Computed values

2H-BaNiO3 (space group P63/mmc)
functional: GGA-PBEsol
compression modulus: 97 GPa

Sc6AlN7 (space group Immm)
functional: GGA-PBEsol
compression modulus: 216 GPa